First-principles data

With LDA, we obtain for Cu substituting for Au in Au (Fm-3m) (1 in 27) a substitution energy E_sub of 0.00 eV. Calculations on Bi substituting for Sn (next to 1 S and 5 Se) in Sn2TiSSe5 (Cm) (sublattice concentration 1/6) with rev-vdW-DF2 yield a substitution energy E_sub of 0.32 eV. Calculations on In substituting for Si in Ta6GeSi (Pm-3) (1 in 4) with PBEsol yield a substitution energy E_sub of 1.52 eV. With PBEsol, we obtain for Nb substituting for Cr in WCr2P3 (P-6m2) (1 in 8) a substitution energy E_sub of -0.46 eV. With LDA, we obtain for vanadium substituting for Ti in Al3Mo3Ti (R3) (sublattice concentration 1/5) a substitution energy E_sub of 0.10 eV. Calculations on P substituting for S in Mo2SSe3 (P3m1) (1 in 4) with r2SCAN+D3(BJ) yield a substitution energy E_sub of 1.67 eV. Calculations on Sb substituting for Se in VMoS3Se (P3m1) (sublattice concentration 1/4) with SevenNet-0 (machine-learned potential) (remark: doubtful: it includes the strain energy of another functional's geometry) yield a substitution energy E_sub of 1.00 eV. With LDA, we obtain for I substituting for Se (site 1 of 2) in Sn3S2Se4 (P-3m1) (sublattice concentration 1/16) a substitution energy E_sub of -0.43 eV. With PBEsol, we obtain for Cl substituting for F in CrCaF4 (I4/mcm) (sublattice concentration 1/16) a substitution energy E_sub of 2.66 eV. Calculations on Sc substituting for Y (10-fold site) in Ir3Y5 (P4/ncc) (sublattice concentration 1/20) with PBE yield a substitution energy E_sub of -0.28 eV. With MACE-MPA-0 (machine-learned potential), we obtain for Ta substituting for Nb in NaNbO3 (R3c) (1 in 8) a substitution energy E_sub of -1.14 eV. With PET-OMat-S (machine-learned potential), we obtain for Sc substituting for Hf in ZrHfBa2O6 (P4/mmm) (sublattice concentration 1/4) a substitution energy E_sub of 2.23 eV.